Calculated properties

Q: What does HISS give for TaRuRhGa (F4̄3m)?
A: The lowest zone-center optical phonon frequency (negative if imaginary) is 139.2 cm-1.

Task: estimate the DFT (r2SCAN) result for cinnabar CdTe (-1.2% biaxial strain parallel to (101̄0)).
Answer: lowest zone-center optical phonon frequency (negative if imaginary) 15.80 cm-1

Q: What does PET-OMat-S (machine-learned potential) give for TaMn₄Pt (F4̄3m)?
A: The lowest zone-center optical phonon frequency (negative if imaginary) is 107.2 cm-1.

Q: What does GFN1-xTB (tight binding) give for Sn₃Ge₄C (P3m1) (+2% [0001] uniaxial strain)?
A: The lowest zone-center optical phonon frequency (negative if imaginary) is -33.62 cm-1.

Task: estimate the DFT (r2SCAN) result for In₄Sb₃Bi (P4̄3m) (+4.5% equibiaxial strain in (001), other strain components zero).
Answer: lowest zone-center optical phonon frequency (negative if imaginary) 39.11 cm-1

Q: What does DFT (r2SCAN) give for SnGeSiO₆ (P312) (-4.5% biaxial strain parallel to (0001))?
A: The lowest zone-center optical phonon frequency (negative if imaginary) is 233.4 cm-1, the ε∞ (isotropic average) is 3.665, the long-wavelength index of refraction (isotropic average) is 1.914 and the birefringence (ne − no) is 0.023.

Q: What does DFT (r2SCAN) give for Hf₂Mo₂CN₂ (Imm2) (lattice fixed to that of Hf₂Nb₂CN₂)?
A: The lowest zone-center optical phonon frequency (negative if imaginary) is 19.70 cm-1.

Task: estimate the DFT-PBEsol result for L12 Ni₃In (+1.2% [001] uniaxial strain).
Answer: lowest zone-center optical phonon frequency (negative if imaginary) 129.5 cm-1

Task: estimate the DFT (r2SCAN) result for Cu₃AsSe₄ (I4̄2m) (+0.8% [001] uniaxial strain).
Answer: lowest zone-center optical phonon frequency (negative if imaginary) 62.84 cm-1

Task: estimate the DFT (r2SCAN) result for HfNb2N (P4/nmm) (+3% biaxial strain in the (001) plane).
Answer: lowest zone-center optical phonon frequency (negative if imaginary) 76.23 cm-1

In the lab, unstrained CaMoO4 (powellite, tetragonal, I41/a) shows a refractive index of 1.974 (at 589 nm).
Q: What does DFT-PBEsol give for powellite (CaMoO₄) (+1% biaxial strain parallel to (110))?
A: The lowest zone-center optical phonon frequency (negative if imaginary) is 102.8 cm-1, the ε∞ (isotropic average) is 4.039 and the long-wavelength index of refraction (isotropic average) is 2.010.

Q: What does PET-OMat-S (machine-learned potential) give for TaNb₂Ru (F4̄3m)?
A: The lowest zone-center optical phonon frequency (negative if imaginary) is 165.4 cm-1.

Task: estimate the DFT-PBEsol result for PbSi7C2Ge6 (Imm2) (+1.6% uniaxial strain along [001], other dimensions held).
Answer: lowest zone-center optical phonon frequency (negative if imaginary) 20.86 cm-1

Q: What does MACE-MPA-0 (machine-learned potential) give for Ag₃PdNi (P2/m)?
A: The lowest zone-center optical phonon frequency (negative if imaginary) is -56.24 cm-1.

Task: estimate the DFT-PBEsol result for NiCuN (P4/nmm) (at 12 gigapascals).
Answer: lowest zone-center optical phonon frequency (negative if imaginary) 120.8 cm-1

Q: What does GFN1-xTB (tight binding) give for SiGe₇ (P4̄m2) (at 2 gigapascals)?
A: The lowest zone-center optical phonon frequency (negative if imaginary) is 44.25 cm-1.

Q: What does DFT-PBEsol give for PbSnSTe (C2/m)?
A: The lowest zone-center optical phonon frequency (negative if imaginary) is 32.23 cm-1.

Task: estimate the DFT (r2SCAN) result for Mg₂CdTe₃ (Cmc2₁).
Answer: lowest zone-center optical phonon frequency (negative if imaginary) 35.28 cm-1

Q: What does PET-OMat-S+D3(BJ) (machine-learned potential) give for Mg₃Se₂Te (I4̄m2)?
A: The lowest zone-center optical phonon frequency (negative if imaginary) is 49.35 cm-1, the isotropic average of the lattice thermal conductivity tensor at 300 K is 6.972 W/mK, the κph(300 K) perpendicular to the c axis is 8.132 W/mK and the average κL at 300 K (isotopically pure) is 7.242 W/mK.

Task: estimate the MACE-MPA-0 (machine-learned potential) result for La6InAgZn4 (I4/mmm) (on the lattice of Y6InAgZn4).
Answer: lowest zone-center optical phonon frequency (negative if imaginary) -35.47 cm-1

Task: estimate the DFT (r2SCAN) result for Be2CdSSe2 (Cmc21) (on the lattice of Be2ZnSSe2).
Answer: lowest zone-center optical phonon frequency (negative if imaginary) 60.96 cm-1

Task: estimate the PET-MAD-S 1.6 (machine-learned potential) result for HfAu₄Al (Cmmm).
Answer: lowest zone-center optical phonon frequency (negative if imaginary) 36.18 cm-1

Q: What does SevenNet-l3i5 (machine-learned potential) give for Ta₄Mo₃ (P6/mmm) (lattice fixed to that of Ta₄Cr₃)?
A: The lowest zone-center optical phonon frequency (negative if imaginary) is 107.1 cm-1.

Task: estimate the MACE-MPA-0 (machine-learned potential) result for Hg₄CdSe₄Te (Imm2).
Answer: lowest zone-center optical phonon frequency (negative if imaginary) 19.69 cm-1

Q: What does DFT-PBEsol give for NbW₃ (P4₂/mmc)?
A: The lowest zone-center optical phonon frequency (negative if imaginary) is 102.2 cm-1, the e-ph resistivity at 300 K (I ∥ ab) is 28.13 μΩ-cm, the ρc (phonon-limited, 300 K) is 27.59 μΩ-cm, the λe-ph is 0.485 and the electron mean free path (EMFP) at 300 K is 5.112 nm.

Q: What does DFT (r2SCAN) give for Hf₅C₂Ge₂Sn (R3m)?
A: The lowest zone-center optical phonon frequency (negative if imaginary) is -42.55 cm-1.

Task: estimate the DFT-PBEsol result for ilmenite-type NaNbO3 (R-3) (+1% biaxial strain in the (0001) plane).
Answer: lowest zone-center optical phonon frequency (negative if imaginary) 159.2 cm-1, ε∞ (isotropic average) 4.011, long-wavelength index of refraction (isotropic average) 2.003 and birefringence (ne − no) -0.425

Q: What does rVV10 give for CoBr₃ (C2/m)?
A: The lowest zone-center optical phonon frequency (negative if imaginary) is 75.40 cm-1.

Q: What does HSE06+D3 give for Li₂HfCl₆ (R3̄) (-3% [112̄0] uniaxial strain)?
A: The lowest zone-center optical phonon frequency (negative if imaginary) is 87.01 cm-1.

Q: What does PET-MAD-S 1.6 (machine-learned potential) give for InAlBP₃ (Cm)?
A: The lowest zone-center optical phonon frequency (negative if imaginary) is 105.0 cm-1.

Q: What does DFT-PBEsol give for Ge3Sn3C2 (Cm)?
A: The lowest zone-center optical phonon frequency (negative if imaginary) is 36.78 cm-1.

Q: What does PET-OMat-S (machine-learned potential) give for CaNiZnSi₂ (I4̄m2)?
A: The lowest zone-center optical phonon frequency (negative if imaginary) is 116.7 cm-1.